Simulation summary

Formula	Symmetry	Theory	Result
sodium magnesium aluminum selenide NaMg₂AlSe₄	I-42m, tetragonal	SG4	softest optical mode frequency at q = 0 (negative if unstable) 62.67 cm-1; average high-frequency dielectric constant 4.847; long-wavelength index of refraction (isotropic average) 2.202; extraordinary minus ordinary refractive index 0.017
AuPb	P63/mmc	DFT-PBEsol	softest optical mode frequency at q = 0 (negative if unstable) 60.13 cm-1
BC8 germanium	-	Tersoff (force field)	softest optical mode frequency at q = 0 (negative if unstable) 112.5 cm-1
L10 FePd	P4/mmm	EAM (force field)	softest optical mode frequency at q = 0 (negative if unstable) 170.3 cm-1